Simulation summary

Q: What does r2SCAN ΔSCF give for a gallium–calcium defect pair (Ga_i–Ca_Ga) in β-Ga2O3 [C2/m] (charge 0, on the Ga site with 6 O at 1.94 to 2.07 Å, atom: Ga with 4 O at 1.94 to 2.04 Å and 1 Ga at 2.25 Å, part of the defect) (remark: such values missed their lab check, which had only other elements)?
A: The core-level Ga 2p binding-energy shift (relative to the mean over Ga's sites in the perfect crystal) is -0.67 eV, the initial-state part of the Ga 2p shift (relative to the mean over Ga's sites in the perfect crystal) is -0.03 eV and the final-state (screening) part of the Ga 2p shift (relative to the mean over Ga's sites in the perfect crystal) is -0.64 eV.

Q: What does HSE06-D3(BJ)//r2SCAN+rVV10 give for the etch step (*Si)2SiI2 → the surface without it + SiI2(g) (SiI2 leaving; once the site has reacted with 1 HI) on (100) silicon with a 2×1 dimer reconstruction and every dimer atom singly H-terminated (1.18 nm² surface cell) (remark: r2SCAN+rVV10 missed its lab check on barriers; no saddle was found)?
A: The activation barrier is 3.68 eV.

Task: estimate the RPBE//rev-vdW-DF2 result for the reaction Cu(hfac)(vtms)(g) + 2 Al(C2H5)3(g) → CuAl2(s) + vtms(g) + 3/5 CHCCHCCF2(g) + 6 C2H4(g) + 2 CO(g) + 1/2 H2(g) + 24/5 HF(g) (hfac: hexafluoroacetylacetonate, vtms: vinyltrimethylsilane, SiC5H12) (remark: this method missed its lab check, putting depositions too far uphill).
Answer: electronic reaction energy 5.18 eV, reaction free energy with each gas at 1 bar (200 °C) -4.06 eV, reaction free energy with each gas at 1 bar (300 °C) -5.80 eV and reaction free energy with each gas at 1 bar (400 °C) -7.53 eV

Q: What does PBEsol ΔSCF on r2SCAN+rVV10 geometries give for a C atom (in a molecule with no bond to the surface; bonded to 3 H and N; one of 6 alike) of intact adsorbed SiH(NMe2)3 on a-SiO2 functionalized with OH at 4.1 groups/nm² (adsorbed at a surface density of 0.69 × 10¹⁴ per cm²) (remark: not checked against measurements; one small patch, and a learned potential made the glass; the surface is metastable, as it has a lower form)?
A: The core-level C 1s binding-energy shift (relative to C bonded to 3 H and N in gaseous SiH(NMe2)3) is -0.11 eV.

Task: estimate the r2SCAN+rVV10 result for a polar o-phase (Pca21) HfO2 (001) layer between two grounded Si-terminated WSi2 (001) contacts (8 cation planes thick, tetragonal WSi2 strained to fit the film, abrupt single-domain model, polarization counted from cubic fluorite, polarized from bottom to top, with one O moved from the film's outermost layer into the electrode at the top interface, one per 52 Å², neutral cell, planes counted from the interface that the polarization points away from) (remark: not checked against measurements).
Answer: density of states at the Fermi level in cation plane 7 0.0049 per eV per cation and density of states at the Fermi level in cation plane 8 0.068 per eV per cation

Q: What does PBE0-D3(BJ)/SMD//B3LYP-D4 give for the aqueous cleavage of the Si-H bond of Si-H at a corner of a ten-atom cage cut from silicon and capped with H, as on a (111) face (a cluster model of silicon) by NH2O⁻ (plus 3 explicit H2O, etchant conc. 1 M, proceeding associatively) (remark: this method missed its lab check)?
A: The Gibbs energy of the reactant complex relative to the separated reactants (25 °C) is 24.5 kJ/mol, the Gibbs energy of the first transition state relative to the separated reactants (Si-O forms, 25 °C) is 37.3 kJ/mol, the Gibbs energy of the first intermediate relative to the separated reactants (adduct, 25 °C) is 10.0 kJ/mol, the Gibbs energy of the second transition state relative to the separated reactants (Si-H breaks, 25 °C) is 101.5 kJ/mol, the Gibbs energy of the second intermediate relative to the separated reactants (with the bond broken and a new group on the center, 25 °C) is 78.8 kJ/mol and the Gibbs energy of the third transition state relative to the separated reactants (H transfer, 25 °C) is 85.2 kJ/mol.

Q: What does r2SCAN meta-GGA give for substitutional Ag on the Ru site in amorphous Ru46W28N26 (mean of the per-site values) (remark: not checked against measurements; a learned potential made the glass; only 2 sites gave a value)?
A: The substitution energy (against bulk Ag and bulk Ru) is 1.12 eV.

Task: estimate the B3LYP-D4/C-PCM result for NH3-mediated Ge–Si bond hydrolysis in Ge(SiH3)2(OH)–SiH3 (SiGe cluster model) in water (plus 3 explicit H2O, etchant conc. 1 M, proceeding associatively) (remark: this method missed its lab check; ωB97M-V's barriers for Ge and SiGe are far above those from measured etch rates).
Answer: Gibbs energy rise at 25 °C (between the two points that set ωB97M-V's barrier) 123.4 kJ/mol

Task: estimate the optB88-vdW on rev-vdW-DF2 geometries result for an ordered monolayer of the amine C18H39N (R-NH2 → RNH2*, R = octadecyl) on pristine Ir(111) (packing density 4.49 molecules/nm², 2 per supercell) (remark: this kind of calculation missed its lab check; such changes were mostly too negative; noisy by about 0.05 eV).
Answer: change in work function on coating -3.43 eV

Task: estimate the B3LYP-D4/C-PCM result for the second transition state in the aqueous cleavage of the Ge-Ge bond of Ge(GeH3)(OH)F-GeH3 (a cluster model of germanium) by water (3 further explicit waters, in pure water, associative path; at this point: Ge-Ge breaks).
Answer: Ge-Ge distance (bond to the leaving group) 3.645 Å and magnitude of the imaginary frequency 30 cm-1

Q: What does r2SCAN meta-GGA give for the P-4m2 phase of Si3Ge with vanadium substituted for 2.08% of its silicon atoms (7.5×10²⁰ dopants per cm³) (ordered alloy host, neutral dopants in a periodic supercell, site with 2 Si and 2 Ge neighbors, lattice fixed at undoped r2SCAN values, C_2v site, without spin-orbit coupling) (remark: not checked against measurements; another form is close in energy, and other methods may prefer it)?
A: The shift on doping of the lowest level into which the valence band edge splits (majority spin) is -0.238 eV, the spectral weight of the lowest level into which the valence band edge splits (majority spin) is 78 %, the shift on doping of the second-lowest level into which the valence band edge splits (majority spin) is 1.018 eV, the spectral weight of the second-lowest level into which the valence band edge splits (majority spin) is 9 %, the shift on doping of the third-lowest level into which the valence band edge splits (majority spin) is 1.160 eV and the spectral weight of the third-lowest level into which the valence band edge splits (majority spin) is 8 %.

Q: What does r2SCAN+rVV10 + harmonic transition-state theory on rescaled rev-vdW-DF2 geometries and vibrations give for outward diffusion of F at the Al-terminated NiAl(100) surface (1.5 F atoms/nm², from its most stable site 2.15 to 4.3 Å deep to that up to 2.15 Å deep) (remark: not checked against measurements)?
A: The log10 of the rate constant in s⁻¹ (200 °C) is 11.3, the log10 of the rate constant in s⁻¹ (300 °C) is 11.6 and the log10 of the rate constant in s⁻¹ (400 °C) is 11.8.

Task: estimate the PW6B95-D3(BJ)//ωB97X-D3(BJ) (ωB97X-V for some structures) result for the product adduct in the gas-phase ligand-exchange reaction of WH3(O)F with SiH4 to give WH4(O) and SiH3F (singlet spin state) (remark: not checked against measurements).
Answer: enthalpy at 298 K relative to the separated reactants -30.3 kJ/mol

Q: What does r2SCAN+rVV10 give for the ligand transfer F* + Si(CH3)3(NMe2) → NMe2* + SiF(CH3)3, which hands NMe2 to a top Mg atom (originally bonded to 5 F) on MgF2(110) (1.58 nm² cell)?
A: The length of the new N-Mg bond in the product is 2.14 Å.

Task: estimate the r2SCAN with HSE06 band edges result for tantalum in an interstitial position in Si2CN4 [Aea2] (remark: a lower state may be missing; spin-orbit coupling matters here, and is left out; less sure for a partly filled d or f shell; an unsure finite-size correction; the host's gap may be too narrow).
Answer: transition level above valence band (+3/+2) 0.51 eV, transition level below conduction band (+3/+2) 5.26 eV, transition level above valence band (+2/+1) 1.42 eV and transition level below conduction band (+2/+1) 4.36 eV

Task: estimate the r2SCAN+rVV10//rev-vdW-DF2 result for the reaction Ti(CH3CH(CH3)O)4(g) + 2 SiHCl3(g) → TiSi2(s) + 4 CH3C(CH3)O(g) + 6 HCl(g) (remark: this method missed its lab check, putting depositions too far uphill).
Answer: electronic reaction energy 10.89 eV, reaction free energy with each gas at 1 bar (200 °C) 5.11 eV, reaction free energy with each gas at 1 bar (300 °C) 4.05 eV and reaction free energy with each gas at 1 bar (400 °C) 3.00 eV

Q: What does HSE06 ΔSCF on r2SCAN geometries give for the metal atom (of those within 4 Å) whose 1s level changes most at interstitial H (charge +1) in amorphous indium gallium zinc oxide with an atomic ratio of In:Ga:Zn = 1:3:6 (remark: not checked against measurements; a learned potential made the glass; some sites aren't minima in HSE06; some sites include a lasting rearrangement of the glass)?
A: The scatter (1σ) of the core-level Zn 2p binding-energy shift (over 22 sites where that is Zn) is 0.41 eV.

Q: What does DFT (PBEsol) give for an V monomer on V(110) (remark: the same calculation in r2SCAN+rVV10 missed its lab check on metal adatoms; functionals disagree on its spin)?
A: The adsorption energy from the free atom (negative if bound) is -4.989 eV.

Task: estimate the r2SCAN molecular dynamics result for a recoiling In atom in InP [F-43m] (144-atom simulation box at 0 K, 4 bonded P neighbours, impulse along [0.27 -0.77 1] at 48° to the direction towards one of them, In atom 4.0 Å forward along the recoil axis and 1.0 Å off it) (remark: not checked against measurements).
Answer: threshold displacement energy (for any lasting damage) 15.0 eV and threshold displacement energy (for a Frenkel pair, not necessarily of the struck atom) 15.0 eV

Task: estimate the r2SCAN on r2SCAN+rVV10 geometries result for Lu in place of Hf at the 180° domain wall on (010) in polar orthorhombic (Pca21) Hf0.5Zr0.5O2 (with the tetragonal pattern reversed and the polar layers in register, which is locally Pbca, cations ordered in planes that alternate along c, charge -1, defect at (0, 0, 0) of the non-polar parent's cell, one defect per 53 Å² of wall, wall moving with oxygen crossing the cation plane) (remark: not checked against measurements; uncorrected for its images' field, which can attract the wall).
Answer: barrier for the wall to step through the defect (easier direction) 0.880 eV, barrier for the wall to step through the defect (harder direction) 0.901 eV, highest overall climb for the wall to pass the defect (easier direction) 0.880 eV and highest overall climb for the wall to pass the defect (harder direction) 0.901 eV

Task: estimate the r2SCAN molecular dynamics result for the recoil ejection of S2MoF3 from the surface of 2D MoS2 (one layer) with added F at 2.9 nm⁻² (S2MoF3 with 2 S-Mo bonds to the surface given a translational kick straight out along the normal, its S starting 3.93 Å under the highest atom, in a 1.40 nm² cell at 0 K) (remark: not checked against measurements).
Answer: outward kinetic energy left to the S2MoF3 once it has escaped (estimated after a recoil of 4.113 eV) 0.25 eV

Task: estimate the RPBE on r2SCAN geometries result for antimony diffusion via vacancies in AlRu [Pm-3m] (Al-site substitutional–vacancy pair, vacancy also on the Al site) (remark: the same calculation in r2SCAN missed its lab check; a structure wasn't relaxed in its final electronic state; the vacancy wasn't relaxed in its final electronic state).
Answer: activation energy of diffusion at a fixed vacancy concentration 2.78 eV

Q: What does HSE06 on r2SCAN+rVV10 geometries give for (Mg, Ti)-codoped w-AlN with Mg on 16.7% and Ti on 16.7% of cation sites ((0001) thin film, 0% epitaxial strain, one Al32Mg8Ti8N48 SQS supercell, lowest unconstrained path found for ferroelectric switching of 48 f.u.) (remark: not checked against measurements)?
A: The switching barrier is 65.9 meV per formula unit.

Q: What does ωB97X-D3(BJ) give for the reactant complex of the gas-phase abstraction Ru(cod)(CO)3 + Cl → Ru(cyclo[CH2CH2CHCHCH2CHCHCH])(CO)3 + HCl (doublet; cod: 1,5-cyclooctadiene)?
A: The entropy at 298 K and 1 bar relative to the separated reactants is -99.6 J/(mol K), the Ru-Cl distance (additional bond between the two reactants) is 2.41 Å, the Ru-Cl Mayer bond order (additional bond between the two reactants) is 0.80, the total Hirshfeld charge on the first reactant's atoms is 0.36 e and the net spin population on the first reactant's atoms is 0.98.